First-principles data

formula; symmetry; case; method; remark; result
(110)-oriented Co4ZnAl5 surface; P4/mmm; thickness t = 4.0 Å; r2SCAN meta-GGA; -; "average nearest-neighbor distance 2.449 Å; distance between the top and bottom atomic planes of the slab 2.158 Å; minimum nearest-neighbour distance 2.410 Å"
HgGa4As4S; R3m; -; GGA-PBEsol; -; average volume per atom 23.2 Å³/atom
La8AgGa2; C2/m; -; HSE06 hybrid DFT; doubtful: it includes the strain energy of another functional's geometry; E_form -0.29 eV/atom
Zn3InFeO6; R3m; neutral interstitial copper atom, relative to the pure elements, supercell of 33 atoms; r2SCAN meta-GGA; "not the ground state; doubtful: it includes the strain energy of another functional's geometry"; ΔEf 2.57 eV
(001)-oriented PdCuSn surface; I4/mmm; thickness t = 6.8 Å; optB86b-vdW; doubtful; density of states within about 0.2 eV of the Fermi energy 0.482 states/eV per atom
(110)-oriented V4Ru3Co surface; P4/mmm; thickness t = 6.3 Å; r2SCAN meta-GGA; doubtful; calculated band gap 0.00 eV
(100)-oriented MoIr8 surface; I4/mmm; thickness t = 16.3 Å; SG4; doubtful: it includes the strain energy of another functional's geometry; surface formation energy 3.53 J/m^2
Cs5Nb2S4Cl9; Immm; I substituting for Cl (site 2 of 3), 1 in 18; r²SCAN+D3(BJ); -; "calculated widest gap in the density of states around EF 2.059 eV; calculated highest occupied to lowest unoccupied eigenvalue gap 2.059 eV"
(010)-oriented CdZn4Se2Te3 surface; Cm; thickness t = 4.2 Å; HSE06 hybrid DFT; -; "average nearest-neighbor distance 2.490 Å; distance between the top and bottom atomic planes of the slab 3.168 Å; minimum nearest-neighbour distance 2.380 Å"
BiIn3Se6; P2_1/m; hafnium-on-bismuth substitution, on 1 of 4 sublattice sites; optB88-vdW; doubtful: it includes the strain energy of another functional's geometry; substitution energy E_sub -2.30 eV
(100)-oriented BaVAs2O8 surface; C2/m; thickness t = 4.1 Å; GGA-PBEsol; -; surface formation energy 1.19 J/m^2
Ca3SbBr3; Pm-3m; neutral Sb-on-Br antisite, 28-atom cell, from the pure elements; HSE06 hybrid DFT; doubtful: it includes the strain energy of another functional's geometry; ΔEf 4.45 eV
Sc2Pt5Zn; Pbam; -; r2SCAN meta-GGA; -; density of states within about 0.4 eV of the Fermi energy 0.151 states/eV per atom
(010)-oriented Sr2PtZn surface; P2_1/m; thickness t = 8.8 Å; vdW-DF2; doubtful: it includes the strain energy of another functional's geometry; surface formation energy 0.48 J/m^2
(100)-oriented K5AuCl4 surface; C2/m; thickness t = 12.9 Å; r2SCAN meta-GGA; -; surface formation energy 0.35 J/m^2
(110)-oriented NaAg2Cl3 surface; I4/mmm; thickness t = 11.0 Å; DFT-LDA; -; ionisation energy 5.79 eV